DFT results

1. ZrGeO4 (space group Cm): GW (G0W0 from PBEsol) calculated lowest direct bandgap 5.132 eV
2. ZrNbCoSi2 (space group I-4m2): SevenNet-l3i5 (machine-learned potential) bulk elastic modulus 161 GPa
3. Ag3NbP2Cl2 (space group Fmm2): rev-vdW-DF2 volume per atom 20.7 Å³ per atom
4. Ba2AgAu4Sb3 (space group P-4m2): r²SCAN E_f -0.66 eV atom⁻¹
5. C8H6N2O2Te4 (space group P-1), -3% equibiaxial strain in (010): r²SCAN+D3(BJ) N(E) within ~0.4 eV of E_F 0.084 states/eV per atom, strain energy per atom 3.677 meV per atom, ⟨σ_∥⟩ (tension positive) -1.511 GPa
6. FeCoPd4Ni10 (space group C2/m), [010] axis strained uniaxially by +1%: HSE N(E) within ~0.4 eV of E_F 0.324 states/eV per atom, spin polarization around the Fermi energy -34.53 %, largest on-site spin moment 3.407 μ_B
7. Ge2SnC2 (space group C2/m): r²SCAN (remark: doubtful: the k-mesh, or the interpolation on it, may be too coarse) N(E) within ~0.2 eV of E_F 0.226 states/eV per atom
8. fluorite-type magnesium fluoride: PET-OMAD-S (machine-learned potential) bulk elastic modulus 112 GPa [expt.: MgF2 (rutile, P42/mnm): bulk modulus 100.99 GPa (single crystal, 298 K, adiabatic, Hill average from single-crystal constants, ultrasonic pulse)]
9. InBr3, sheet: GGA-PBEsol ionization energy 7.28 eV
10. Y4Ir7Ge6 (space group Im-3m): PET-OMAD-S (machine-learned potential) lowest zone-center optical phonon frequency (negative if imaginary) 64.93 1/cm
11. Mg2LaTaO6 (space group R-3), [11-20] axis strained uniaxially by +3%: PET-MAD-S 1.6 (machine-learned potential) strain energy per atom 7.737 meV per atom, σ (uniaxial, tension positive) 6.512 GPa
12. TiMo2Mn (space group F-43m): RPA@PBEsol (remark: doubtful: it includes the strain energy of another functional's geometry) E_f -0.12 eV atom⁻¹
13. Sr2LaTaO6 (space group R-3): MS2 (remark: doubtful: it includes the strain energy of another functional's geometry) E_f -3.12 eV atom⁻¹
14. In2Ga2SSe3 (space group Pm), -1.2% equibiaxial strain in (001): HSE06+D3 volume per atom 26.3 Å³ per atom
15. Ce3ZnN (space group P4/mmm): GGA-PBEsol volumetric mass density 8.187 g/cm3, average distance from each atom to its closest neighbor 2.477 Å, lattice parameter a 3.608 Å, c-axis lattice parameter 7.788 Å, average distance from the Ce site to its first coordination shell 2.457 Å
16. Sc3IrRhPb (space group I4/mmm): r²SCAN volume per atom 19.4 Å³ per atom
17. Ge2MnTe4 (space group R-3m), +1.5% equibiaxial strain in (0001): rev-vdW-DF2 volume per atom 27.5 Å³ per atom
18. Cu5Ge (space group R32), [11-20] axis strained uniaxially by -0.75%: PET-OMat-S (machine-learned potential) volume per atom 12.4 Å³ per atom
19. NbPt3S3Se5 (space group P3m1): rVV10 N(E) within ~0.4 eV of E_F 0.353 states/eV per atom, Hill shear modulus 27.99 GPa, Hill-averaged Young's modulus 70.18 GPa, C11 146.8 GPa, C12 45.28 GPa, C13 27.61 GPa
20. Nb8Rh (space group Fmmm): MACE-MPA-0 (machine-learned potential) E_f -0.13 eV atom⁻¹
21. SnGe3Se3Te (space group Amm2), +1% biaxial strain in the (100) plane: LDA calculated band gap 0.00 eV
22. Sr3Mo2Se7 (space group I4/mmm): GAM N(E) within ~0.4 eV of E_F 0.642 states/eV per atom, spin polarization around the Fermi energy 62.85 %, largest on-site spin moment 2.059 μ_B
23. Au4Pd4Ge (space group I4/mmm): GGA-PBEsol (remark: without LO-TO splitting) highest phonon wavenumber at q = 0 (without LO–TO splitting) 186 1/cm
24. La2Pd4Pt2Al (space group C2/m), ε = +3.6% along [001], all other strain components zero: r²SCAN average distance from each atom to its closest neighbor 2.654 Å, shortest Pt–X distance (X in the first shell) 2.525 Å, largest Pt–ligand distance in the first coordination shell 2.525 Å